| Crystal | Symmetry | System | Method | Result | experiment |
|---|---|---|---|---|---|
| zinc-blende cadmium telluride | F-43m, no. 216 | - | r²SCAN+rVV10 | calculated smallest direct gap 1.164 eV | band gap = 1.5 eV (sphalerite, at Γ) |
| beta1-Cu₃Al | Fm-3m, no. 225 | (111) plane strained biaxially by +1% | PET-OMat-S (machine-learned potential) | lowest optical phonon at the zone centre (negative if imaginary) 145.6 cm⁻¹ | - |
| WPt₂ | Immm, no. 71 | -0.75% [100] uniaxial strain | PBEsol | lowest optical phonon at the zone centre (negative if imaginary) 111.7 cm⁻¹ | - |
| CaPdAs₂O₆ | R3, no. 146 | - | r2SCAN | elastic constant C13 53.94 GPa; elastic constant C33 88.90 GPa; elastic constant C44 26.26 GPa; Poisson's ratio (Hill average) 0.340; longitudinal speed of sound in a polycrystal 5.071 km/s; transverse speed of sound in a polycrystal 2.497 km/s | - |